First-principles data

1. BaSrZrSnO6 (space group F-43m), +1.6% (001) biaxial strain: MACE-MPA-0 (machine-learned potential) strain-induced change in total energy 6.820 meV/atom, direction-averaged in-plane stress σip (positive for tension) 4.506 GPa
2. ordered TaAs0.5P0.5 (space group Imm2), (001) biaxial strain, ε∥ = -3%, ε⊥ = 0: PET-OMat-S (machine-learned potential) strain-induced change in total energy 48.18 meV/atom, direction-averaged in-plane stress σip (positive for tension) -16.52 GPa